According to r²SCAN+rVV10, RuO4 adsorbed on amorphous Al2O3 with 7.2 OH per nm² (coverage 0.90 per nm², intact) (remark: one small patch, and a learned potential made the glass; the surface is metastable, as it has a lower form) has a d_min(Ru_ads-O_surf) of 2.60 Å, a min. d(H···O), H-bond with surface O-H as the donor of 2.26 Å and a maximum change in Ru–O bond length upon adsorption of 0.017 Å.
At the r²SCAN+rVV10 level, (2,4-dimethylpentadienyl)(ethylcyclopentadienyl)ruthenium adsorbed on bare α-MoO3(010) (intact molecule, surface coverage 0.77 nm^-2) (remark: electrons probably enter the slab's conduction band, so it's sensitive to the cell and method) shows a d_min(Ru_ads-O_surf) of 2.02 Å, a maximum change in Ru–C bond length upon adsorption of 0.113 Å and a largest Δd(C-C) on adsorption of -0.038 Å.
According to r²SCAN+rVV10, adsorbed RuO4 on amorphous InGaZnO4 at an OH coverage of 6.9 groups per nm² (intact molecule, surface coverage 0.86 nm^-2) (remark: one small patch, and a learned potential made the glass; the surface is metastable, as it has a lower form) has a d_min(Ru_ads-O_surf) of 2.38 Å, a min. d(H···O), H-bond with surface O-H as the donor of 1.82 Å and a maximum change in Ru–O bond length upon adsorption of 0.024 Å.